DFT results

cubic Si(110) on a monoclinic Cu2GeSe3(010) substrate was studied in r²SCAN+rVV10 with HSE06 band edges, where its valence-band edge of Si above that of Cu2GeSe3 equals -0.412 eV and its conduction-band edge of Si above that of Cu2GeSe3 equals 0.220 eV.

Within r²SCAN+rVV10, hexagonal NbN(10-10) on top of cubic SrO(100) (remark: this method failed a lab check: work of separation) is found to have an ideal work of separation of 0.606 J/m2.

Within r²SCAN+rVV10, Fm-3m TiN(100) on P4/nmm AcOCl(001) (remark: this method failed a lab check: work of separation) is found to have an ideal work of separation of 0.499 J/m2.

Within r²SCAN+rVV10, Ni(111) on LiGaO2(010) (β-NaFeO2 structure) is found to have a metal–substrate distance of 1.78 Å.

Within r2SCAN, the (121) facet of orthorhombic strontium magnesium silicide (SrMg5Si2) (Immm) is found to have a surface energy γ of 0.73 J/m2.

Within r²SCAN+rVV10 with HSE06 band edges, P-3m1 Ta2C(10-10) on Pbca HfO2(010) (remark: this method failed a lab check: a barrier's change between two metals on one substrate) is found to have an n-type barrier height of 1.60 eV and a p-type barrier height of 4.40 eV.

Within r²SCAN+rVV10, cubic K2Pt(110) on top of cubic Y2O3(110) is found to have an ideal work of separation of 1.01 J/m2, a minimum atom–atom distance between film and substrate of 2.57 Å and an interfacial dipole of -0.217 eV.

the InAs1−xPx (x = 0.9375)/InAs1−xPx (x = 0.6875) heterojunction, strained to InP (001) was studied in HSE06 with spin–orbit coupling, where its conduction-band edge of InAs0.3125P0.6875 above that of InAs0.0625P0.9375 equals -0.119 eV, its valence-band edge of InAs0.0625P0.9375 above that of InAs0.3125P0.6875 equals -0.170 eV, its calculated band gap Eg of InAs0.0625P0.9375 equals 1.31 eV and its calculated band gap Eg of InAs0.3125P0.6875 equals 1.02 eV.

fcc Pd(111) deposited on tetragonal CdAs2(110) was studied in r²SCAN+rVV10 with HSE06 band edges (remark: this method failed a lab check: a barrier's change between two metals on one substrate), where its n-type barrier height equals 0.208 eV and its p-type barrier height equals 0.701 eV.

CH on In2Se3-down was studied in r²SCAN+rVV10 with HSE06 band edges (remark: this method failed a lab check: barrier for holes), where its valence-band edge of In2Se3-down above that of CH equals -0.110 eV.

I222 Ag2BaSnS4(010) on F-43m GaAs(111)A, fit 2 was studied in r²SCAN+rVV10, where its ideal work of separation equals 0.986 J/m2, its minimum atom–atom distance between film and substrate equals 2.24 Å and its interfacial dipole equals 0.0735 eV.

Within r²SCAN+rVV10 with HSE06 band edges, I4/mmm TiAl3(001) on F-43m ZnTe(100) (remark: this method failed a lab check: a barrier's change between two metals on one substrate) is found to have an n-type barrier height of 1.62 eV and a p-type barrier height of 0.419 eV.